HfTiSi2 (Pmn21) by MS2 -> D(E) averaged from about 0.4 eV below to about 0.4 eV above EF 0.316 states/eV per atom